First-principles data

amorphous ternary oxide containing gallium and zinc in a mole ratio of 2 to 1, Ga atom (bonded to 4 O; 3.66 Å from the defect) at interstitial H (charge -1; as H on metal; nearest metals Ga at 1.6 Å, Zn at 1.8 Å, Ga at 2.9 Å, Ga at 3.2 Å and Zn at 3.2 Å) by r²SCAN (remark: not checked against measurements; a learned potential made the glass; usually not the lowest form at this charge; without the cell's charged background, about 0.2 eV higher per unit of positive charge; with the core hole its sign may differ) -> initial-state Ga 1s core-level binding energy shift relative to the Ga average in the defect-free film -0.37 eV, Ga 1s binding energy shift without final-state effects, relative to the same atom in the absence of the defect -0.13 eV
amorphous indium gallium zinc oxide with an atomic ratio of In:Ga:Zn = 1:4:1, Ga atom (bonded to 5 O; to 4 O without the defect; 3.70 Å from the defect) at an O vacancy (charge 0; the missing O was bonded to 3 Ga; nearest metals Ga at 1.5 Å, Ga at 1.6 Å, Ga at 2.6 Å, Ga at 3.5 Å and Zn at 3.5 Å) by r²SCAN (remark: not checked against measurements; a learned potential made the glass; with the core hole its sign may differ) -> initial-state Ga 1s core-level binding energy shift relative to the Ga average in the defect-free film -0.27 eV, Ga 1s binding energy shift without final-state effects, relative to the same atom in the absence of the defect -0.47 eV
amorphous ternary oxide containing indium and gallium in a mole ratio of 1 to 1, Ga atom (bonded to 4 O; 3.96 Å from the defect) at an O vacancy (charge +2; the missing O was bonded to 1 In and 2 Ga; nearest metals Ga at 2.1 Å, In at 2.3 Å, Ga at 2.4 Å, Ga at 3.0 Å and In at 3.5 Å) by r²SCAN (remark: not checked against measurements; a learned potential made the glass; without the cell's charged background, about 0.2 eV higher per unit of positive charge; with the core hole its sign may differ) -> initial-state Ga 1s core-level binding energy shift relative to the Ga average in the defect-free film 0.05 eV, Ga 1s binding energy shift without final-state effects, relative to the same atom in the absence of the defect 0.32 eV
amorphous indium gallium zinc oxide with an atomic ratio of In:Ga:Zn = 2:3:1, Ga atom (bonded to 4 O; 3.64 Å from the defect) at interstitial H (charge +1; as a hydroxyl; nearest metals Ga at 2.5 Å, Ga at 2.6 Å, Ga at 2.6 Å, Zn at 2.7 Å and In at 2.8 Å) by r²SCAN (remark: not checked against measurements; a learned potential made the glass; without the cell's charged background, about 0.2 eV higher per unit of positive charge; with the core hole its sign may differ) -> initial-state Ga 1s core-level binding energy shift relative to the Ga average in the defect-free film -0.18 eV, Ga 1s binding energy shift without final-state effects, relative to the same atom in the absence of the defect -0.01 eV
amorphous ternary oxide containing indium and gallium in a mole ratio of 1 to 2, Ga atom (bonded to 6 O; 3.71 Å from the defect) at an O vacancy (charge +2; the missing O was bonded to 1 In and 2 Ga; nearest metals Ga at 1.7 Å, Ga at 2.0 Å, In at 2.5 Å, Ga at 3.0 Å and Ga at 3.0 Å) by r²SCAN (remark: not checked against measurements; a learned potential made the glass; without the cell's charged background, about 0.2 eV higher per unit of positive charge; with the core hole its sign may differ) -> initial-state Ga 1s core-level binding energy shift relative to the Ga average in the defect-free film -0.08 eV, Ga 1s binding energy shift without final-state effects, relative to the same atom in the absence of the defect 0.09 eV
amorphous ternary oxide containing gallium and zinc in a mole ratio of 1 to 1, Ga atom (bonded to 5 O; to 4 O without the defect; 2.37 Å from the defect) at interstitial H (charge -1; as a hydroxyl; nearest metals Zn at 2.4 Å, Ga at 2.4 Å, Zn at 2.4 Å, Zn at 2.6 Å and Ga at 3.2 Å) by r²SCAN (remark: not checked against measurements; a learned potential made the glass; metals trap two of the electrons; includes a lasting rearrangement of the glass; without the cell's charged background, about 0.2 eV higher per unit of positive charge; with the core hole its sign may differ) -> initial-state Ga 1s core-level binding energy shift relative to the Ga average in the defect-free film 0.12 eV, Ga 1s binding energy shift without final-state effects, relative to the same atom in the absence of the defect -0.07 eV
amorphous In-Ga-Zn oxide (In:Ga:Zn = 1:3:2), Ga atom (with a share of the trapped electrons; neighbours O at 1.85, 2.01 and 2.08 Å; nearest metal Zn at 2.57 Å; 1.59 Å from the defect) at an O vacancy with one H 2.1 Å away (charge -1; as H on metal; the missing O was bonded to 1 In, 1 Ga and 1 Zn; the metals nearest to the vacant site are Zn at 1.5 Å, Ga at 1.6 Å, In at 2.4 Å, Ga at 3.1 Å and Zn at 3.3 Å) by r²SCAN (remark: not checked against measurements; a learned potential made the glass; the structure isn't a minimum in HSE06; metals trap two of the electrons, and in HSE06 such forms are almost never as stable as charge +1; without the cell's charged background, about 0.2 eV higher per unit of positive charge; with the core hole its sign may differ) -> initial-state Ga 1s core-level binding energy shift relative to the Ga average in the defect-free film 0.06 eV, Ga 1s binding energy shift without final-state effects, relative to the same atom in the absence of the defect -0.13 eV
Ga2O3 (amorphous), Ga atom (bonded to 5 O; to 6 O without the defect; 3.64 Å from the defect) at interstitial H (charge -1; as a hydroxyl; nearest metals Ga at 2.5 Å, Ga at 2.6 Å, Ga at 2.9 Å, Ga at 3.2 Å and Ga at 3.2 Å) by r²SCAN (remark: not checked against measurements; a learned potential made the glass; it may ionize in a larger cell; metals trap two of the electrons; without the cell's charged background, about 0.2 eV higher per unit of positive charge; with the core hole its sign may differ) -> initial-state Ga 1s core-level binding energy shift relative to the Ga average in the defect-free film -0.27 eV, Ga 1s binding energy shift without final-state effects, relative to the same atom in the absence of the defect -0.20 eV